Computed values

According to r2SCAN with semicore states, a Zn atom (bonded to 4 O at 1.94 to 2.07 Å) in amorphous indium-zinc oxide (1:3 In:Zn) (sample 3, generated by quenching, no defect introduced) (remark: such values missed their lab check; a learned potential made the glass; the sign means little, as η is near 1) has a quadrupole coupling C_Q of ⁶⁷Zn of 22.3 MHz.
At the HSE06 on r2SCAN+rVV10 geometries level, a stack of MoS2, MoS2 and WS2 (bottom to top) in AbA BaB AcA stacking (sites lettered from the bottom, anions in capitals, strained to a common lattice) (remark: not checked against measurements) shows a valence band maximum relative to the vacuum above (at Γ) of -5.783 eV, a share of the valence band maximum on layer 1 from the bottom of 9 %, a share of the valence band maximum on layer 2 from the bottom of 46 %, a share of the valence band maximum on layer 3 from the bottom of 44 %, a conduction band minimum relative to the vacuum above (at K) of -4.248 eV and a share of the conduction band minimum on layer 1 from the bottom of 0.00 %.
At the B2GP-PLYP-D3(BJ)//ωB97X-D3(BJ) level, the gas-phase ion-pair formation e⁻ + SiMe2Cl2 → SiMe2Cl⁺ + Cl⁻ + e⁻ (remark: not checked against measurements) shows a thermochemical threshold energy at 0 K of 8.04 eV.
According to DFT-HSE06, a F interstitial (F_i) in paratellurite (TeO2) (remark: a lower state may be missing; the host's gap may be too narrow; this method missed its lab check) has a transition level above valence band (+1/-1) of 1.40 eV and a transition level below conduction band (+1/-1) of 2.81 eV.
According to r2SCAN+rVV10, the etch step CH3F(g) → CH3 (on 1 O) + F (on 1 Ti) (CH3F breaking its C-F bond) on bare r-TiO2(110) (r = rutile) (1.15 nm² supercell) (remark: not checked against measurements; sensitive to the slab's thickness) has an adsorption energy before reaction (negative if bound) of -0.77 eV and a reaction energy (from the separated reactants to the product) of -1.83 eV.
At the ωB97M-V//ωB97X-D3(BJ) level, the gas-phase ion-pair formation e⁻ + GaH(NH2)2 → GaH(NH2)⁺ + NH2⁻ + e⁻ (remark: not checked against measurements) shows a thermochemical threshold energy at 0 K of 9.95 eV.
At the HSE06-D3(BJ) on r2SCAN+rVV10 geometries level, an antiparallel bilayer of MoS2 in AbA CbC stacking (sites lettered from the bottom, anions in capitals) (remark: not checked against measurements; sensitive to the layer spacing, which this method didn't relax) shows an energy relative to AbA BaB stacking of 17.79 meV per unit cell.
At the LAK on r2SCAN geometries level, bulk SnO2 (P42/mnm) in which Mo substitutes for 6.25 mol% of the Sn (dopant density 1.7×10²¹ cm⁻³) (neutral dopants on a regular lattice, r2SCAN cell of the dopant-free crystal, SOC off) (remark: not checked against measurements) shows a share of the conduction band edge on Mo of 1.2 % and a spin splitting of the conduction band edge (minority minus majority) of 0.016 eV.
According to rev-vdW-DF2, the reaction Hf(N(CH3)2)2(NH)* → Hf(N(CH3)2)2N* + H* on Hf/N-terminated HfN(100) (remark: this method missed its lab check; the program warned about an electronic state) has an activation barrier from the adsorbed reactant of 1.32 eV.
At the scalar-relativistic r2SCAN level, a two-atom system of uncharged N and Pd in free space (lowest unrestricted SCF solution located) shows a net number of unpaired spins (0.2 Å apart) of 3, a net number of unpaired spins (0.25 Å apart) of 3, a net number of unpaired spins (0.3 Å apart) of 3, a net number of unpaired spins (0.35 Å apart) of 3, a net number of unpaired spins (0.4 Å apart) of 3 and a net number of unpaired spins (0.45 Å apart) of 3.
At the scalar-relativistic r2SCAN level, a two-atom system of uncharged Nb and Ag in free space (b = 0 trajectory on the lowest electronic state found, as a function of relative translational energy) (remark: not checked against measurements) shows a distance of closest approach (at 1000 eV) of 0.689 Å and a distance of closest approach (at 3000 eV) of 0.4877 Å.
At the transition-state theory on r2SCAN+rVV10 level, one CO molecule in amorphous SiO2 (remark: not checked against measurements; a learned potential made the glass; uncertain by an order of magnitude or more; a real film may be far more permeable) shows a log10 of the permeability in mol/(m s Pa) (dilute gas, 25 °C, median over 5 cells) of -28.1, a log10 of the permeability in mol/(m s Pa) (dilute gas, 200 °C, median over 5 cells) of -23.5, a log10 of the permeability in mol/(m s Pa) (dilute gas, 400 °C, median over 5 cells) of -21.1 and a log10 of the permeability in mol/(m s Pa) (dilute gas, 900 °C, median over 5 cells) of -18.5.
At the harmonic transition-state theory on r2SCAN+rVV10//rev-vdW-DF2 level, the dissociation of adsorbed CO into adsorbed C and O atoms on Mo(110) with 7.1 preadsorbed CO per nm² (supercell area of 1.12 nm²) (remark: the same calculation in rev-vdW-DF2 missed its lab check on clean surfaces' barriers; the barrier may be too high, as the path starts above the reactants' lowest state) shows a log10 of the forward rate constant in s⁻¹ (200 °C) of -0.6, a log10 of the forward rate constant in s⁻¹ (300 °C) of 1.6 and a log10 of the forward rate constant in s⁻¹ (400 °C) of 3.1.
At the CCSD(T)//ωB97X-D3(BJ) level, the gas-phase dissociative ionization e⁻ + SbHMe2 → SbHMe + CH3⁺ + 2 e⁻ (remark: not checked against measurements) shows a thermochemical threshold energy at 0 K of 12.23 eV.
At the ωB97X-D3(BJ) level, gaseous SnF3I⁺ (doublet, cation of: trifluoroiodotin) shows a Hirshfeld charge on the Sn atom of 0.96 e, a Hirshfeld charge on each F atom of -0.20 e, a Hirshfeld charge on the I atom of 0.63 e, a Hirshfeld spin population on the Sn atom of 0.03, a Hirshfeld spin population on each F atom of 0.01 and a Hirshfeld spin population on the I atom of 0.97.
At the r2SCAN ΔSCF on r2SCAN+rVV10 geometries level, a surface Mg atom (bonded to 5 O, and to N of the adsorbate; 1.1 Å below the adsorbate-free surface's top heavy atom; one of 3 alike) beside the adsorbed product of the step OH* + aniline → NHPh* + H2O on hydroxylated MgO(111) surface with 13.1 bridging OH groups per nm² (at a coverage of 1.09/nm²) (remark: its calibration, in a metal, may not carry over; the product may have lower forms) shows a core-level Mg 2p3/2 binding energy (from the vacuum level of the adsorbate-free surface, calibrated to one measured line) of 51.64 eV.
According to DFT-HSE06, an N vacancy near the interface of Si3N4 on polar Al0.25Ga0.75N surfaces (3.4 Å into the amorphous Si3N4 from interface 1, the metal face, (0001), of Al0.25Ga0.75N against Si3N4, at a site bonded to 3 Si) (remark: one site in one model; this method missed its lab check) has an isotropic Si-29 hyperfine coupling of the atom with the most spin (charge state 0) of -851.5 MHz.
According to DFT-r2SCAN, a Cr substitutional on Al (Cr_Al) in zinc-blende AlP has a Bader charge of the Cr atom (defect charge +1) of 1.14 e, a Bader charge of the Cr atom (defect charge 0) of 1.12 e and a Bader charge of the Cr atom (defect charge -1) of 1.01 e.
According to HSE06 on r2SCAN geometries, an In atom (neighbours O at 2.03, 2.06, 2.08 and 2.12 Å; nearest metal Zn at 3.11 Å; 2.55 Å from the defect) at an O vacancy (charge +1; the missing O was bonded to 1 In, 1 Ga and 1 Zn; nearest metals Ga at 1.9 Å, Zn at 2.3 Å, In at 2.5 Å, Ga at 3.2 Å and Zn at 3.2 Å) in amorphous InGaZnO_x (In/Ga/Zn molar ratio 1/2/1) (remark: a learned potential made the glass; this form is never the stable one in HSE06) has a net s spin on the atom (in its PAW sphere) of 0.008 electrons, a net p spin on the atom (in its PAW sphere) of 0.003 electrons and a net d spin on the atom (in its PAW sphere) of 0.002 electrons.
According to HSE06 on r2SCAN geometries, an H atom (neighbours In at 1.89 Å (which has 5 O), In at 1.96 Å (5 O); nearest O at 2.48 and 2.60 Å) at an O vacancy holding two H (charge +2; as one H on metal and a hydroxyl; the missing O was bonded to 3 In and 1 Ga; nearest metals In at 2.1 Å, Ga at 2.1 Å, In at 2.4 Å, In at 2.6 Å and In at 3.3 Å) in amorphous indium-gallium oxide (2:1 In:Ga) (remark: such values missed their lab check, which had only other elements; a learned potential made the glass) has a quadrupole coupling C_Q of ²H of 0.040 MHz and a field-gradient asymmetry η of 0.83.
According to RPBE//r2SCAN+rVV10, initially bare Cu(100), after adsorbing 3.9 O per nm² (1.01 nm² cell) (remark: r2SCAN+rVV10 missed its lab check on level shifts) has a work function of 4.80 eV and a change in work function from the unmodified surface of 0.46 eV.
According to DFT-r2SCAN, a N interstitial (N_i) in Ir in Fm-3m, No. 225 (lowest-energy site, N coordinated by 4 Ir) has a shortest N-Ir distance of 1.91 Å and a distance of N from the nearest ideal Ir site of 1.67 Å.
At the HSE06 on r2SCAN+rVV10 geometries level, Gd,Ti-codoped polar orthorhombic (Pca2_1) Hf0.5Zr0.5O2 with Gd on 6.25% and Ti on 3.12% of the cation sites and compensating vacancies on 1.56% of the O sites (no applied stress, Zr15Hf14Gd2TiO63 quasirandom supercell (one configuration), homogeneous reversal via polar-spacer layer interchange) (remark: 4f levels left out) shows a calculated band gap (at the transition state) of 4.45 eV.
According to transition-state theory on RPBE with r2SCAN+rVV10's prefactor, a single W adatom on W(110) with 25% of the surface-layer atoms replaced by Cu (remark: not checked against measurements; the added element's arrangement is assumed; the prefactor is assumed, and may be tenfold off) has a rate per path of exchange with a surface atom (25 °C) of 0.00027 s⁻¹, a rate per path of exchange with a surface atom (100 °C) of 0.44 s⁻¹, a rate per path of exchange with a surface atom (250 °C) of 2000 s⁻¹ and a rate per path of exchange with a surface atom (400 °C) of 210000 s⁻¹.